Computed values

Calculations on an O atom (bonded to 3 In and 1 Zn at 2.09 to 2.16 Å) in a-InGaZnO4 at a low density of 5.53 g/cm³ (defect-free, quenched sample 3) with HSE06 on r2SCAN geometries (remark: such values missed their lab check; a learned potential made the glass) yield a quadrupole coupling C_Q of ¹⁷O of -3.07 MHz.